Compound, Symmetry, Case, Functional, Remark, Result
tetragonal Y3MgPd4, P4/mmm, -, r2SCAN, -, real part ε_1 of the complex permittivity for 633 nm light -8.5; imaginary part of the relative permittivity at 633 nm 6.2
IrBiP, P21/c, -, r2SCAN, -, E above hull 9 meV/atom; cohesive energy per atom 4.70 eV atom⁻¹; mass density 12.03 g cm⁻³; heat of formation with spin-orbit effects included -0.392 eV atom⁻¹
tetragonal Cd3GeO5, P4/nmm, -, r2SCAN, -, m_e* in the ab plane 0.22 m₀; electron effective mass along c 0.21 m₀
cubic AlF3 (aluminum fluoride), Pm-3m, -, r2SCAN shifted to the HSE06 gap, -, "direct optical absorption onset E_onset at 10 μm⁻¹ 11.26 eV; direct absorption coefficient at 589 nm 0.00 per μm; ideal solar cell efficiency η (thickness L = 0.5 μm, direct absorption) 0.0 %"
tetragonal MgAgIn2, I4/mmm, -, r2SCAN, -, ρλ along the worst axis 12.8 ×10⁻¹⁶ Ω m²
trigonal Ba3NiRuIrO9, P-3m1, Ir-193 Moessbauer spectrometry, r2SCAN, -, iridium isomer shift referenced to metallic iridium -0.20 mm/s
orthorhombic Sr2MgAu2, Immm, -, r2SCAN, -, real part ε_1 of the complex permittivity for 633 nm light -9.9; imaginary part of the relative permittivity at 633 nm 6.8
RbKTeF6, P3, -, r2SCAN shifted to the HSE06 gap, -, refractive index perpendicular to the c axis at 589 nm 1.61; real part of the refractive index for E ∥ c at 589 nm 1.53
orthorhombic Ba2NbSbO6, Pmmn, -, r2SCAN, -, electron effective mass 1.00 m₀
TiWAl6, P4/mmm, -, r2SCAN, "metallic, and in good metals electrons carry most of the heat", Pugh's ductility index (B/G) 1.29; v_l 7.19 km/s; transverse speed of sound 4.43 km/s; Debye-averaged speed of sound 4.89 km/s; Debye temperature (Θ_D) 589 K; amorphous limit of the lattice thermal conductivity 1.5 W/(m·K)
YPt2ZnGa, I-4m2, -, r2SCAN, -, stiffness matrix element C11 144 GPa; stiffness matrix element C12 112 GPa; stiffness matrix element C13 127 GPa; stiffness matrix element C33 198 GPa; stiffness matrix element C44 37.3 GPa; stiffness matrix element C66 39.2 GPa
rhombohedral YPd3Au3, R-3, -, r2SCAN, -, CIELAB lightness L* 79; a* -1; b* coordinate in CIELAB colour space 6; chroma C* 6
rhombohedral K3Cu3P2, R-3m, -, r2SCAN + spin-orbit coupling, -, SOC-induced valence-band spin splitting 0.00 meV; linear spin-splitting coefficient for holes 0.00 eV Å; conduction-band spin splitting 0.00 meV; spin-splitting strength α in the conduction band 0.00 eV Å
TlCuF3, I4/mcm, -, r2SCAN+U, -, heat of formation -1.9 eV atom⁻¹
RbCuICl6, C2, -, r2SCAN+rVV10, -, electron effective mass along b 12 m₀; effective mass of conduction electrons along a direction inclined 19° to the reciprocal lattice vector a* 12 m₀
Ca6Pt2Ag, Immm, -, r2SCAN, -, per-atom electron population of the occupied Pt(5d) states 9.5; occupied Pt 5d band center relative to the Fermi level -3.13 eV; per-atom electron population of the occupied Ag(4d) states 9.9; occupied Ag 4d band center relative to the Fermi level -4.79 eV